Calculated properties

[SevenNet-l3i5 (machine-learned potential)] SrCaTeO5 (space group Cm, No. 8): formation energy per atom = -2.1 eV per atom